With CCSD(T)//ωB97X-D3(BJ), we obtain for gaseous MoCl5(SH) (name: pentachloro(sulfanyl)molybdenum) (remark: not checked against measurements) a vertical ionisation energy (VIE) of 10.22 eV, an adiabatic ionization energy (rearranged cation) of 8.05 eV, an E(neutral) − E(anion) with both at the neutral equilibrium geometry of 4.06 eV and an adiabatic electron affinity EA_ad of 4.52 eV.
Measurements on CoSn (P6/mmm) find a = 5.28, c = 4.26 Å (CoSn type (B35)). With RPBE, we obtain for CoSn (space group P6/mmm) (CoSn-type structure) a unit cell dimension a of 5.341 Å and a unit-cell parameter c of 4.264 Å.
Calculations on a rearranged configuration of a-Ta$_2$O$_5$ with surface OH after HCl adsorption at 3.1 molecules/nm² (simulation cell with a 1.27 nm² cross-section parallel to the surface) with rev-vdW-DF2//r2SCAN+rVV10 (remark: one patch of a glass that a learned potential made; the starting surface has a lower form) yield a change in vacuum level on surface modification, aligned to the potential in the slab interior of 1.09 eV.
Calculations on one H2O molecule in GeSe$_2$ in the amorphous state (site of lowest insertion energy in one supercell, nearest atom of the unperturbed glass 2.52 Å from its center, tightest contact O–Ge 1.98 Å) with PBE0-D3(BJ) on r2SCAN+rVV10 geometries (remark: not checked against measurements; a learned potential made the glass; bonds of the glass change) yield an E$_{sol}$ (vs. free gas, < 0 if bound) of -0.56 eV.
Calculations on substitutional Pd on the Si site in β-silicon nitride (charge -3, spin 1/2, about C1 symmetry, nucleus: N with 3 Si at 1.72 to 1.80 Å, 3.03 Å from the atom with the most spin) with r2SCAN on HSE06 geometries yield an e²Qq/h (¹⁴N) of -2.15 MHz and a net unpaired spin inside the atomic Voronoi polyhedron of 0.008 electrons.
With r2SCAN-D4/SMD//B3LYP-D4, we obtain for the aqueous cleavage of the Ge-H bond of GeH(SiH3)2-H (a cluster model of SiGe) by HF2⁻ with NH4⁺ (3 further explicit waters, etchant at 1 mol/L, its parts already together, direct path with no adduct) (remark: this method missed its lab check; ωB97M-V's barriers for Ge and SiGe are far above those from measured etch rates) a maximum Gibbs energy rise from the reactants or any minimum to a later transition state at 25 °C of 119.6 kJ/mol and a log₁₀(k$_{TST}$/s⁻¹) per bond (25 °C, [preassociated etchant] = 1 M) of -8.2.
With RPBE//rev-vdW-DF2, we obtain for the reaction Al(iPr-amd)I* → AlI* + iPr-amd* on Al-terminated NiAl(100) (iPr-amd: N,N'-diisopropylacetamidinate) (remark: DFT didn't follow the whole path) a forward barrier E$_a$,fwd, referenced to the adsorbed reactant of 0.84 eV.
Calculations on Ca-doped wurtzite ZnS with Ca on 25% of cation sites (fully relaxed, single Zn$_{36}$Ca$_{12}$S$_{48}$ SQS) with GGA-PBEsol (remark: not checked against measurements) yield a longitudinal acoustic velocity along c (open circuit) of 4.78 km s⁻¹.
Calculations on substitutional Mn on the Ga site in IGZO (InGaZnO$_4$) (space group P2/m, no. 10) (Ga and Zn ordered in rows, charge -1, spin 5/2, about Cs symmetry, nucleus: Zn with 4 O at 1.93 to 2.01 Å, 3.33 Å from the atom with the most spin, mean of 2 alike) with HSE (remark: the isotropic part lacks core polarization) yield a smallest-magnitude principal value of the ⁶⁷Zn hyperfine tensor of 0.75 MHz, a zinc-67 hyperfine interaction along the principal axis of intermediate coupling strength of 0.93 MHz and a principal component of A(⁶⁷Zn) with the largest absolute value of 1.23 MHz.
With LAK on r2SCAN+rVV10 geometries, we obtain for 2H-MoS$_2$:Sb (P63/mmc, [Sb] = 7.7×10²⁰ cm⁻³, 2.08% of S sites) (bulk layered structure, periodically repeated neutral impurities, r2SCAN+rVV10 lattice of the pure host, spin-orbit coupling not included) (remark: the same calculation in HSE06 missed its lab check) a calculated dopant-induced band-gap change ΔE$_g$ between host-derived band edges of -0.085 eV.
Calculations on one N2 molecule in Y$_2$O$_3$ in the amorphous state (site of lowest insertion energy in one supercell, nearest atom of the unperturbed glass 1.99 Å from its center, tightest contact N–Y 2.56 Å) with r2SCAN+rVV10 (remark: not checked against measurements; a learned potential made the glass; bonds of the glass change) yield an E$_{sol}$ (vs. free gas, < 0 if bound) of 0.09 eV and a change in zero-point energy on dissolution of 0.06 eV.
With PBEsol on HSE06 geometries, we obtain for F on O's site next to Lu on Hf's site in monoclinic HfO2 (space group P21/c) (charge -1, spin 1/2, on the O site with 3 Hf at a mean 2.08 Å, about C1 symmetry, nucleus: Hf with 6 O at 2.07 to 2.28 Å and 1 F at 2.16 Å, with the most spin) a net unpaired spin inside the atomic Voronoi polyhedron of 0.223 electrons.
Calculations on the surface reaction CH$_2$CO_ads → CH$_2$C_ads + O_ads on single-crystal Rh(100) with r2SCAN+rVV10//rev-vdW-DF2 (remark: not checked against measurements) yield a reaction energy E$_{rxn}$, non-interacting separate adsorbates of 0.00 eV.
Calculations on an O atom (neighbours Zn at 1.89 Å (which has 4 O), In at 2.20 Å (3 O), In at 2.21 Å (6 O), In at 2.25 Å (6 O); 3.64 Å from the defect) at an O vacancy holding one H (charge 0; as H on metal; the missing O was bonded to 2 In and 1 Zn; nearest metals Zn at 1.9 Å, In at 1.9 Å, In at 2.9 Å, In at 2.9 Å and Ga at 3.2 Å) in In-Ga-Zn oxide (amorphous, 4:2:3 metal atomic ratio) with LAK on r2SCAN geometries (remark: a learned potential made the glass; this form is never the stable one in HSE06) yield a spin-up minus spin-down s-electron count in the atomic PAW sphere of 0.006 electrons and a p-electron spin moment of the atom within its PAW sphere of 0.080 electrons.
Calculations on Mn at the coincidence interface of Ir(111) with bcc Ta(110) (one solute atom per 0.77 nm², matched at 6:5 surface cells, rotated by 19.5°, Ta strained by 0.8% and -1.3%) with RPBE (remark: the same calculation in r2SCAN missed its lab check; an idealized interface, with no sites tried inside the Ta; the conductor would break within itself first) yield a Rice-Wang change in work of separation per solute atom, solute on the Ta fracture surface (negative if embrittling) of 1.03 eV.
With G0W0@ωB97X-D3(BJ)//ωB97X-D3(BJ), we obtain for gaseous As(NH2)2 (name: diamidoarsenic) (remark: not checked against measurements) a negative of the energy of occupied level 1 relative to vacuum, counted from the highest, degenerate levels grouped of 7.1 eV, a negative of the energy of occupied level 2 relative to vacuum, counted from the highest, degenerate levels grouped of 9.3 eV, a negative of the energy of occupied level 3 relative to vacuum, counted from the highest, degenerate levels grouped of 9.8 eV, a negative of the energy of occupied level 4 relative to vacuum, counted from the highest, degenerate levels grouped of 10.9 eV, a negative of the energy of occupied level 5 relative to vacuum, counted from the highest, degenerate levels grouped of 11.6 eV and a negative of the energy of occupied level 6 relative to vacuum, counted from the highest, degenerate levels grouped of 12.2 eV.
Calculations on interstitial P in GaAlSb2 (space group P-4m2) (an ordered alloy) with r2SCAN+rVV10 with HSE06 band edges (remark: a lower state may be missing; a charge may not be stable) yield a zero-phonon line for electron capture in charge state 0 of 0.57 eV, a Franck–Condon shift for electron capture at charge 0 of 0.15 eV, an average vibrational quantum for electron capture by a centre of charge 0 of 25 meV, a lower limit of the Huang-Rhys parameter for electron capture at q = 0 of 6.2, a classical ΔE$_b$ for nonradiative electron capture at charge 0 of 0.29 eV and an emission FWHM at 300 K for electron capture in charge state 0 of 0.22 eV.
Calculations on gaseous Se(OH)(OEt) (name: ethoxo(hydroxo)selenium) with ωB97M-V//ωB97X-D3(BJ) yield a Se-centred 4p character of the orbital holding the additional electron in the structurally relaxed anion of 58 % and an O-centred 2p character of the orbital holding the additional electron in the structurally relaxed anion of 36 %.
With r²SCAN, we obtain for vanadium (V, which isn't a vacancy) on Al's site in wurtzite AlN (space group P63mc) (net spin 1 μB at charge +1 and 2 μB at charge 0) (remark: such barriers missed their lab check, and real ones can be far lower) a height of the crossing point above the initial-state minimum in the configuration coordinate diagram, electron capture at q = +1 of 1.65 eV, a nonradiative electron capture barrier in the Marcus approximation, charge state +1 before capture of 1.53 eV, a classical hole capture barrier at charge 0 from the configuration coordinate diagram of 0.58 eV and a non-radiative hole-capture barrier by Marcus theory, starting from charge state 0 of 0.52 eV.
Calculations on substitutional Nb on the Zr site in monoclinic zirconium dioxide (charge -1, spin 1, about C1 symmetry, nucleus: O with 2 Zr at 2.01 to 2.09 Å and 1 Nb at 2.13 Å, 2.13 Å from the atom with the most spin) with DD-PBE0 on HSE06 geometries yield an a$_{iso}$(¹⁷O) of 3.17 MHz, an electron–nuclear dipolar coupling constant T for ¹⁷O (A∥ = A$_{iso}$ + 2T) of 1.33 MHz, a C$_Q$(¹⁷O) of -1.39 MHz and a net unpaired spin inside the atomic Voronoi polyhedron of 0.070 electrons.
With CCSD(T)//ωB97X-D3(BJ), we obtain for the gas-phase dissociative electron attachment e⁻ + Mo(PhEt) → Mo⁻ + PhEt (PhEt: ethylbenzene) (remark: not checked against measurements; some of this molecule's thresholds have a large triples correction) a minimum energy thermochemically required for the reaction at 0 K of 0.67 eV.
With rev-vdW-DF2, we obtain for the O adatom on Ru(10$\bar{1}$1) (least strongly bound atom of the O adlayer (4.5 nm⁻², 3 per cell), lowest-energy site, other adatoms remaining on the surface) an O vib. freq. (fixed host, min. of 3 modes) of 286 1/cm, a frequency ν of the second stiffest of the three localized O modes with the host held fixed of 331 1/cm and a wavenumber ν̃ of the highest of three localised oxygen vibrations in a static lattice of 529 1/cm.
Calculations on vacancy-assisted Be migration in AlOs (space group Pm$\bar{3}$m, no. 221) (occupying the Os lattice site, associated with a missing Os atom) with RPBE on r2SCAN geometries (remark: the same calculation in r2SCAN missed its lab check; an upper bound) yield an activation energy of diffusion at a fixed vacancy concentration of 2.39 eV.
Calculations on substitutional W on the Ga site in gallium(III) nitride (GaN) (q = +1, S = 2/2, without phonon–carrier scattering, n$_{def}$ = 1×10²⁰ cm⁻³) with HSE06 (partly with r2SCAN force constants) + T-matrix and Boltzmann transport (remark: the same calculation in r2SCAN missed its lab check on dopants that give free carriers; the defect's scattering is probably a little low; leaves out scattering by the defect's spin or reorientation; from a small supercell, whose images affect the defect strongly) yield an average phonon-defect scattering rate at 1 THz due to force-constant changes only of 0.082 ns⁻¹, an average phonon-defect scattering rate at 1.5 THz due to force-constant changes only of 0.46 ns⁻¹, an average phonon-defect scattering rate at 2 THz due to force-constant changes only of 1.7 ns⁻¹, an average phonon-defect scattering rate at 3 THz due to force-constant changes only of 26 ns⁻¹, an average phonon-defect scattering rate at 4 THz due to force-constant changes only of 52 ns⁻¹ and an average phonon-defect scattering rate at 6 THz due to force-constant changes only of 25 ns⁻¹.
With RPBE on r2SCAN geometries, we obtain for dissolved Rh in MoN (space group Pnma) (rich limits set by the pure elements or spontaneous vacancies, ignoring other compounds) (remark: the same calculation in r2SCAN missed its lab check; the perfect host can distort, which makes this less sure; this route is in doubt) a Mo-rich equilibrium activation enthalpy of diffusion via V_Mo, with its most stable site as the zero of energy of 2.80 eV and a N-rich equilibrium activation enthalpy of diffusion via V_Mo, with its most stable site as the zero of energy of 2.36 eV.
Calculations on In on Ga's site next to Li on Ga's site in β-Ga2O3 (space group C2/m) (charge -1, spin 1/2, on the Ga site with 4 O at a mean 1.84 Å and the Ga site with 6 O at a mean 2.00 Å, about C1 symmetry, nucleus: Ga with 4 O at 1.78 to 1.88 Å, 3.23 Å from the atom with the most spin) with HSE (remark: the isotropic part lacks core polarization) yield an A$_{iso}$(⁶⁹Ga) of -7.71 MHz and a Ga-69 dipolar hyperfine constant A$_{dip}$ (A∥ = A$_{iso}$ + 2A_dip) of 0.45 MHz.
With HSE, we obtain for near-interfacial V_O in an amorphous La$_2$O$_3$/HfO$_2$ bilayer, both layers amorphous (3.2 Å deep in the a-HfO$_2$ layer measured from interface 2, bonded to 3 Hf) (remark: one site in one model) a total spin magnetisation in charge state -2 of 0.00 μ_B and a nearest Hf–Hf spacing across the vacancy for q = -2 of 3.17 Å.
With G0W0@ωB97X-D3(BJ)//ωB97X-D3(BJ), we obtain for gaseous RuClBr (name: bromochlororuthenium) (remark: not checked against measurements) a negative of the energy of occupied level 1 relative to vacuum, counted from the highest, degenerate levels grouped of 10.0 eV, a negative of the energy of occupied level 2 relative to vacuum, counted from the highest, degenerate levels grouped of 10.3 eV, a negative of the energy of occupied level 3 relative to vacuum, counted from the highest, degenerate levels grouped of 10.4 eV, a negative of the energy of occupied level 4 relative to vacuum, counted from the highest, degenerate levels grouped of 10.9 eV, a negative of the energy of occupied level 5 relative to vacuum, counted from the highest, degenerate levels grouped of 11.6 eV and a negative of the energy of occupied level 6 relative to vacuum, counted from the highest, degenerate levels grouped of 11.8 eV.
With r2SCAN ΔSCF, we obtain for substitutional C on the B site neighboring substitutional Si on the B site in h-boron nitride (at the measured lattice, charge 0, atom: Si with 3 N at 1.75 to 1.82 Å, part of the defect) (remark: such values missed their lab check; the frozen core may make Si's shifts 10 to 20% too large; less sure, as charge may have moved towards the hole) a Si 2p core-level shift with respect to Si_B in the +1 charge state of -3.38 eV and a final-state contribution to the Si 2p core-level shift relative to Si on the B site in charge state +1 of -0.32 eV.
With r2SCAN+rVV10, we obtain for the H-terminated Ge(110) surface, one H atop each top Ge atom, after Br substitution of 6.6 H nm⁻² (simulation cell with a 1.36 nm² cross-section parallel to the surface) (remark: from a provisional projection) a mean ICOHP of the intact Ge–Ge back bonds before modification, for surface Ge bonded to 1 Br of the added atoms of -5.32 eV and a mean ICOHP of the intact Ge–Ge back bonds after modification, for surface Ge bonded to 1 added Br of -5.30 eV.
Calculations on an O atom (bonded to 1 In and 2 Ga; 2.96 Å from the defect) at an O vacancy holding two H (charge +2; as one H on metal and a hydroxyl; the missing O was bonded to 2 In and 1 Ga; nearest metals Ga at 1.9 Å, In at 2.3 Å, In at 2.4 Å, In at 3.4 Å and Ga at 3.5 Å) in In-Ga-O in the amorphous phase (In:Ga at. ratio 1:2) with LAK on r2SCAN geometries (remark: such values missed their lab check; a learned potential made the glass; includes a lasting rearrangement of the glass) yield a ¹⁷O QCC (C_Q) of 5.25 MHz.
Calculations on the removal of one surface atom as SnBr4(g) on rutile SnO$_2$ with 3.1 substitutions per nm² (2 Br for one O) on its originally clean (110) facet (simulation cell with a 1.29 nm² cross-section parallel to the surface) with rev-vdW-DF2//r2SCAN+rVV10 (remark: not checked against measurements; an upper bound; sensitive to the slab's thickness) yield a ΔE$_{rem}$ (minimum over sites found, any ligands supplied by the surface) of 3.32 eV.